Simulation summary

tetragonal Al₅KSb₄Te₂ (I-4m2, #119) was studied in r²SCAN+rVV10, where its B0 equals 42 GPa. Within HSE06+D3, CuSO3F (Pbca) is found to have a computed smallest valence-to-conduction band separation at the same k-point of 3.72 eV, a density ρ of 3.10 g/cc and a formation energy with respect to competing phases of 121 meV/atom. Within r²SCAN+rVV10, rock-salt PbSe (Fm-3m, #225) is found to have a B0 of 55 GPa. Experimentally, it has a bulk modulus of 47.7 GPa (cubic, from elastic constants). cubic Ga₂HgO₄ (Fd-3m, #227) was studied in HSE06 hybrid DFT, where its V/N equals 11.7 Å³/atom.